DFT results

Zn2HgCd3Te3Se3 (Cm, #8) | DFT (PBEsol) | transverse speed of sound in a polycrystal: 1.689 km/s | elastic Debye temperature: 183.6 K
TlGaAl3As5 (thallium gallium aluminum arsenide) (Imm2, #44) | DFT (PBEsol) | transverse speed of sound in a polycrystal: 2.640 km/s | elastic Debye temperature: 303.0 K
AlGaCu2S3Se (P1, #1) | DFT (PBEsol) | transverse speed of sound in a polycrystal: 2.836 km/s | elastic Debye temperature: 354.8 K
Zn3Be2Se3TeS (Cm, #8) | DFT (PBEsol) | transverse speed of sound in a polycrystal: 2.696 km/s | elastic Debye temperature: 327.2 K
PbSn2ZnSe2S2 (Cm) | MACE-MPA-0 (machine-learned potential) | transverse speed of sound in a polycrystal: 1.512 km/s | elastic Debye temperature: 166.2 K
Pb4O2F2IBr (Cmm2, #35) | SevenNet-0+D3(BJ) (machine-learned potential) | transverse speed of sound in a polycrystal: 1.360 km/s | elastic Debye temperature: 159.8 K
Ru4NiPd3P4 (P-43m) | SevenNet-0 (machine-learned potential) | transverse speed of sound in a polycrystal: 2.209 km/s | elastic Debye temperature: 306.2 K
Ta-V-Pd compound Ta3VPd4 (I4mm, #107) | PET-OMat-S (machine-learned potential) | transverse speed of sound in a polycrystal: 1.922 km/s | elastic Debye temperature: 255.6 K
PbMg2GePAs3 (P1, #1) | DFT (PBEsol) | transverse speed of sound in a polycrystal: 2.173 km/s | elastic Debye temperature: 244.3 K
Ta-Nb-Mo-W compound Ta2Nb4Mo5W (Cm, #8) | SevenNet-l3i5 (machine-learned potential) | transverse speed of sound in a polycrystal: 1.978 km/s | elastic Debye temperature: 259.4 K
Cs2Ag2HfS4 (cesium silver hafnium sulfide) (C222, #21) | DFT (PBEsol) | transverse speed of sound in a polycrystal: 1.714 km/s | elastic Debye temperature: 187.1 K
Hf5ZrC (Cm) | PET-MAD-S 1.6 (machine-learned potential) | transverse speed of sound in a polycrystal: 2.379 km/s | elastic Debye temperature: 287.1 K
RbTlGeCl5Br (Imm2) | PET-OMAD-S (machine-learned potential) | transverse speed of sound in a polycrystal: 1.298 km/s | elastic Debye temperature: 144.1 K
Al3B2P3As2 (R3m, #160) | DFT (PBEsol) | transverse speed of sound in a polycrystal: 4.139 km/s | elastic Debye temperature: 526.0 K
Y3Lu3WO12 (yttrium lutetium tungsten oxide) (R3, #146) | PET-OMAD-S (machine-learned potential) | transverse speed of sound in a polycrystal: 2.866 km/s | elastic Debye temperature: 404.0 K
ZnCd3Sb4P4 (P1) | DFT (PBEsol) | transverse speed of sound in a polycrystal: 1.936 km/s | elastic Debye temperature: 220.5 K
Ti-Co-Al compound TiCo2Al2 (I4/mmm, #139) | DFT (PBEsol) | transverse speed of sound in a polycrystal: 3.703 km/s | elastic Debye temperature: 522.8 K
KInMoWO8 (P3m1) | DFT (PBEsol) | transverse speed of sound in a polycrystal: 1.913 km/s | elastic Debye temperature: 242.8 K
Ca4MnFeN4 (calcium manganese iron nitride) (Cm, #8) | MACE-MPA-0 (machine-learned potential) (remark: not the ground state) | transverse speed of sound in a polycrystal: 3.442 km/s | elastic Debye temperature: 457.6 K
LuCN2F (Cmcm, #63) | DFT-LDA | transverse speed of sound in a polycrystal: 2.959 km/s | elastic Debye temperature: 446.6 K
Sr4SiGeO8 (F222) | DFT (PBEsol) | transverse speed of sound in a polycrystal: 2.620 km/s | elastic Debye temperature: 352.3 K
Al5GaN5P (R3, #146) | DFT (r2SCAN) | transverse speed of sound in a polycrystal: 5.371 km/s | elastic Debye temperature: 777.5 K
Al3Cu3Se4S2 (Cm, #8) | SevenNet-0 (machine-learned potential) | transverse speed of sound in a polycrystal: 2.205 km/s | elastic Debye temperature: 266.7 K
BaRa3F8 (barium radium fluoride) (Pm-3m, #221) | PET-MAD-S 1.6+D3(BJ) (machine-learned potential) | transverse speed of sound in a polycrystal: 1.926 km/s | elastic Debye temperature: 230.3 K